monoclinic hafnium oxide (space group P2$_1$/c), substitutional Ni impurity at the Hf site, charge +2, spin 1, about C1 symmetry, nucleus: O with 1 Ni at 2.01 Å and 3 Hf at 2.19 to 2.58 Å, 2.96 Å from the atom with the most spin; DD-PBE0 on HSE06 geometries (remark: a lower, rearranged state exists); Fermi contact hyperfine coupling a$_{iso}$ of ¹⁷O: -7.63 MHz; anisotropic ¹⁷O hyperfine coupling constant b (A∥ = a + 2b): -6.62 MHz; electric quadrupole interaction constant eQV_zz/h of O-17: -5.45 MHz; Voronoi spin population of the atom: 0.088 electrons